Computed values

1L MoS2 + 2.9 Cl nm⁻², recoil ejection of MoCl3 from the surface, outward momentum normal to the surface imparted to the entire MoCl3 moiety, attached via 2 Mo–S bonds with its Mo lying 2.06 Å beneath the topmost atom, 1.40 nm² simulation cell, 0 K
functional: PBEsol on r²SCAN geometries
remark: not checked against measurements
energy required to fully detach neutral MoCl3 without re-optimisation of either fragment: 4.13 eV

monoclinic HfO2(001) after amination, with bridge-bonded NH2 at 3.8 nm⁻² and bridge-bonded OH at 3.8 nm⁻², O atom (bonded to H and C; donating an H bond to N, donating an H bond to O) of intact adsorbed acetylacetone (enol), surface coverage 0.95 nm⁻²
functional: r²SCAN ΔSCF on r²SCAN+rVV10 geometries
remark: not checked against measurements; the surface is metastable, as it has a lower form; at best metastable, as a reacted form is lower
ΔE_B(O 1s) relative to O bonded to H and C in the free Hacac molecule: -0.05 eV
initial-state part of the O 1s shift (relative to O bonded to H and C in gaseous Hacac): 1.05 eV
final-state (screening) part of the O 1s shift (relative to O bonded to H and C in gaseous Hacac): -1.10 eV